First-principles data

La2MgPd3Sn4 (P-4m2, #115); r²SCAN; magnitude of the Mg quadrupole coupling constant: 2.64 MHz; position of the highest-frequency peak in the magnesium NQR spectrum: 0.792 MHz